First-principles data

- PtPd2NiGe4 (Pm): r²SCAN DOS within ~0.4 eV of EF 0.292 states/eV per atom
- Cd3S2Te (I-4m2): PBE atomic volume 29.1 Å³/atom
- GeSiCSn (#156), neutral antisite Ge on the Si sublattice, 36-atom supercell, referenced to the pure elements: PBE+D3(BJ) (remark: doubtful: it includes the strain energy of another functional's geometry) formation energy E_f 0.41 eV
- TiNbCo6 (#123): r²SCAN DOS within ~0.4 eV of EF 0.937 states/eV per atom
- D022 VNi3 (#139), (100) surface plane, 3.5 Å thick film: PBE work function 4.69 eV
- InGaAl2O6 (#8), In-site Pb, 1 out of 4: PBEsol M_tot per cell 0.926 Bohr magnetons, maximum local spin moment 0.230 Bohr magnetons
- CaCd2As2 (#164), (11-20) surface plane, 6.7 Å thick film: PW91 calculated direct band gap 0.204 eV
- Na4O12I3Br (#146): HSE03 (remark: doubtful: it includes the strain energy of another functional's geometry) ΔH_mix relative to NaO3Br (P213) and NaO3I (P213) 3.374 meV per atom